Computed values

## hexagonal Ag3Ti [P63/mmc], (0001) biaxial strain, ε∥ = +2%, ε⊥ = 0
optB88-vdW results
net magnetic moment μ: 0.29 μB/atom